Simulation summary

compound, system, method, remark, result
a free-standing (101) film of 8 cation layers cut from polar orthorhombic (Pca21) HfO2, "polar axis c, with 1 × (F⁻ added on the positive face and H⁺ added on the negative face) per 36 Å² cell", r2SCAN+rVV10, the same calculation in HSE06 missed its lab check; sensitive to the arrangement of H; the k-mesh can miss a band edge, "IP (bulk VBM, P⁺ surface) 7.05 eV; ionization energy from the bulk VBM at the negative polar surface 6.17 eV"
a free-standing (-101) film of 6 cation layers cut from monoclinic (P21/c) ZrO2, bare, one-shot HSE06 on r2SCAN+rVV10 orbitals and geometries, not checked against measurements; the k-mesh can miss a band edge, VBM depth below the mean vacuum level of the two faces 7.51 eV; χ (mean of both faces) 1.90 eV; calculated energy gap (counting any surface states) 5.61 eV
free-standing (111) slab of polar orthorhombic (Pca21) Hf₀.₅Zr₀.₅O₂ with 2 cation layers, "polarization along the c axis, alternating Hf/Zr layers, per 45 Å² surface cell: 4 adsorbed H₂O per side, 1 H⁺ moved from the positive to the negative side", HSE06 on r2SCAN+rVV10 geometries, not checked against measurements; some molecules are loosely bound and turn easily; sensitive to the arrangement of H; the k-mesh can miss a band edge, ionisation energy of the positively polarised face 6.99 eV; ionisation energy I of the surface with negative bound charge 5.92 eV